| crystal | system | theory | remark | O K-edge absorption threshold (taken at a cross-section of 0.25 Mb) [eV] | centre of gravity of the oxygen K-edge X-ray absorption spectrum over 528–548 eV [eV] | oxygen K-edge absorption peak energy (1st of 2 peaks) [eV] | energy position of oxygen K-edge XANES peak 2 of 2 [eV] |
|---|---|---|---|---|---|---|---|
| amorphous form of InGaZnO4 | O atom (of a hydroxyl; neighbours Zn at 2.05 Å (which has 4 O), Zn at 2.09 Å (5 O), In at 2.28 Å (6 O); H at 0.971 Å; 0.97 Å from the defect) at interstitial H (charge +1; as a hydroxyl; nearest metals Zn at 2.3 Å, Zn at 2.3 Å, Zn at 2.5 Å, In at 2.6 Å and Ga at 2.9 Å), spectrum broadened by 1 eV, photon energies calibrated using the experimental ZnO peak | r²SCAN with a full core hole | such values missed their lab check; a learned potential made the glass | 533.69 | 539.08 | 536.1 | 543.6 |